With r2SCAN+rVV10, we obtain for C15H15F3N2O2S in P-1 an average Bader charge of C of 0.36 e, an average Bader charge of H of 0.12 e, an average Bader charge of O of -1.20 e, an average Bader charge of N of -1.30 e, an average Bader charge of S of -0.06 e and an average Bader charge of F of -0.68 e.

With r2SCAN+rVV10, we obtain for HAsTeO5 in P21/c an average Bader charge of H of 0.65 e, an average Bader charge of As of 2.85 e, an average Bader charge of Te of 2.53 e and an average Bader charge of O of -1.21 e.

With r²SCAN, we obtain for Ti12SnBi3 in Pmmm an average Bader charge of Ti of 0.56 e, an average Bader charge of Sn of -1.78 e and an average Bader charge of Bi of -1.63 e.

Calculations on NaZn13 in Fm-3c with r²SCAN yield an average Bader charge of Na of 0.86 e and an average Bader charge of Zn of -0.07 e.

With r²SCAN, we obtain for EuPtAs in I41md an average Bader charge of Eu of 1.47 e, an average Bader charge of Pt of -0.96 e and an average Bader charge of As of -0.51 e.

With r²SCAN, we obtain for Y3ZrIn4 in P4/mmm an average Bader charge of Y of 1.40 e, an average Bader charge of Zr of 0.89 e and an average Bader charge of In of -1.27 e.

With r2SCAN+rVV10, we obtain for RbK3Tl4Br8 in R-3m an average Bader charge of Rb of 0.83 e, an average Bader charge of K of 0.84 e, an average Bader charge of Tl of 0.67 e and an average Bader charge of Br of -0.75 e.

With r²SCAN, we obtain for ScTi2Ir2 in Cmcm an average Bader charge of Sc of 1.52 e, an average Bader charge of Ti of 1.06 e and an average Bader charge of Ir of -1.82 e.

With r²SCAN, we obtain for Sc6Ir5Au in Cmmm an average Bader charge of Sc of 1.64 e, an average Bader charge of Ir of -1.70 e and an average Bader charge of Au of -1.35 e.

Calculations on HfVAs in Pnma with r²SCAN yield an average Bader charge of Hf of 1.31 e, an average Bader charge of V of 0.50 e and an average Bader charge of As of -1.81 e.

With r²SCAN, we obtain for La2RhGa12 in P4/nbm an average Bader charge of La of 1.42 e, an average Bader charge of Rh of -1.07 e and an average Bader charge of Ga of -0.15 e.

Calculations on MnNb3Se8 in P-6m2 with r2SCAN+rVV10 yield an average Bader charge of Mn of 1.05 e, an average Bader charge of Nb of 1.53 e and an average Bader charge of Se of -0.70 e.

With r²SCAN, we obtain for ScFeGa in Amm2 an average Bader charge of Sc of 1.44 e, an average Bader charge of Fe of -0.65 e and an average Bader charge of Ga of -0.79 e.

With r²SCAN, we obtain for NaAmO2 in I41/amd an average Bader charge of Na of 0.86 e, an average Bader charge of Am of 1.92 e and an average Bader charge of O of -1.39 e.

With r²SCAN, we obtain for LiCa2Ge3 in Pnnm an average Bader charge of Li of 0.85 e, an average Bader charge of Ca of 1.38 e and an average Bader charge of Ge of -1.20 e.

With r²SCAN, we obtain for ScNbO4 in Pnc2 an average Bader charge of Sc of 2.15 e, an average Bader charge of Nb of 2.87 e and an average Bader charge of O of -1.26 e.

Calculations on Sm2US5 in Pnma with r²SCAN yield an average Bader charge of Sm of 1.96 e, an average Bader charge of U of 2.13 e and an average Bader charge of S of -1.21 e.

Calculations on Cr(PO4)F in C2/c with r2SCAN+U yield an average Bader charge of Cr of 2.23 e, an average Bader charge of P of 3.90 e, an average Bader charge of O of -1.37 e and an average Bader charge of F of -0.67 e.

Calculations on TlHgI in P4/nmm with r2SCAN+rVV10 yield an average Bader charge of Tl of 0.57 e, an average Bader charge of Hg of -0.02 e and an average Bader charge of I of -0.54 e.

With r²SCAN, we obtain for Sr3InGaSi2 in Imm2 an average Bader charge of Sr of 1.34 e, an average Bader charge of In of -0.54 e, an average Bader charge of Ga of -0.62 e and an average Bader charge of Si of -1.43 e.

Calculations on ZnF2 in Pa-3 with r²SCAN yield an average Bader charge of Zn of 1.53 e and an average Bader charge of F of -0.77 e.

With r²SCAN, we obtain for Ba7PtAg4 in Cm an average Bader charge of Ba of 1.07 e, an average Bader charge of Pt of -1.77 e and an average Bader charge of Ag of -1.43 e.

Calculations on ScPdSn2 in P4/mmm with r²SCAN yield an average Bader charge of Sc of 1.46 e, an average Bader charge of Pd of -0.80 e and an average Bader charge of Sn of -0.33 e.

With r²SCAN, we obtain for La2PdSi3 in P6/mmm an average Bader charge of La of 1.52 e, an average Bader charge of Pd of -1.15 e and an average Bader charge of Si of -0.63 e.

With r²SCAN, we obtain for TlMnSe2 in R-3m an average Bader charge of Tl of 0.53 e, an average Bader charge of Mn of 1.19 e and an average Bader charge of Se of -0.86 e.

With r2SCAN+rVV10, we obtain for K4PH in C2/c an average Bader charge of K of 0.71 e, an average Bader charge of P of -2.04 e and an average Bader charge of H of -0.81 e.

Calculations on Na2CaRuCl8 in P2/m with r2SCAN+rVV10 yield an average Bader charge of Na of 0.88 e, an average Bader charge of Ca of 1.61 e, an average Bader charge of Ru of 1.44 e and an average Bader charge of Cl of -0.60 e.

Calculations on CuSbF7 in Imma with r2SCAN+U yield an average Bader charge of Cu of 1.51 e, an average Bader charge of Sb of 3.40 e and an average Bader charge of F of -0.70 e.

With r2SCAN+U, we obtain for BaFe2(SeO3)4 in P2/c an average Bader charge of Ba of 1.72 e, an average Bader charge of Fe of 2.00 e, an average Bader charge of Se of 2.08 e and an average Bader charge of O of -1.17 e.

With r²SCAN, we obtain for Al2Sn(BO3)2F2 in I41/amd an average Bader charge of Al of 2.62 e, an average Bader charge of Sn of 1.44 e, an average Bader charge of B of 2.42 e, an average Bader charge of O of -1.62 e and an average Bader charge of F of -0.90 e.

Calculations on Mg2PaNpO8 in Cmmm with r²SCAN yield an average Bader charge of Mg of 1.78 e, an average Bader charge of Pa of 2.97 e, an average Bader charge of Np of 2.95 e and an average Bader charge of O of -1.18 e.

Calculations on BaMnSb2 in I4/mmm with r2SCAN+rVV10 yield an average Bader charge of Ba of 1.28 e, an average Bader charge of Mn of 0.65 e and an average Bader charge of Sb of -0.97 e.